r2SCAN ΔSCF on r2SCAN+rVV10 geometries predicts that an Al atom (bonded to 2 C and Cl, and to Ge of the surface) of intact adsorbed AlMe2Cl on bare Si0.5Ge0.5(100), with buckled dimers (p(2×2)) (coverage 0.82 per nm²) (remark: not checked against measurements; one random arrangement of the alloy; at best metastable, as a reacted form is lower) has a core-level Al 2p3/2 binding-energy shift (relative to Al bonded to 2 C and Cl in gaseous AlMe2Cl) of -2.50 eV, an initial-state part of the Al 2p3/2 shift (relative to Al bonded to 2 C and Cl in gaseous AlMe2Cl) of -0.11 eV and a final-state (screening) part of the Al 2p3/2 shift (relative to Al bonded to 2 C and Cl in gaseous AlMe2Cl) of -2.39 eV.
HSE06 on r2SCAN geometries gives a Ga atom (bonded to 4 O at 1.83 to 1.91 Å) in amorphous In-Ga-Zn oxide (In:Ga:Zn = 1:4:1) (defect-free, quenched sample 5) (remark: such values missed their lab check; a learned potential made the glass; the sign means little, as η is near 1) a quadrupole coupling C_Q of ⁷¹Ga of -16.1 MHz.